First-principles data

According to r2SCAN + spin-orbit coupling, conduction-band electrons in monoclinic Ag2P2O5F2 in C2/c, #15 has a Seebeck coefficient α for a doping density of 1e+18/cm³ at room temperature of -404 uV/K, a Seebeck coefficient α for a doping density of 1e+19/cm³ at room temperature of -213 uV/K and a Seebeck coefficient α for a doping density of 1e+20/cm³ at room temperature of -68 uV/K.
According to HSE06 + spin-orbit coupling, hole carriers in monoclinic Hf2ZrSe6 (hafnium zirconium selenide) in C2/m, #12 has a Seebeck coefficient α for a doping density of 1e+18/cm³ at room temperature of 393 uV/K, a Seebeck coefficient α for a doping density of 1e+19/cm³ at room temperature of 207 uV/K, a Seebeck coefficient α for a doping density of 1e+20/cm³ at room temperature of 89 uV/K and a Seebeck coefficient α for a doping density of 1e+21/cm³ at room temperature of 29 uV/K.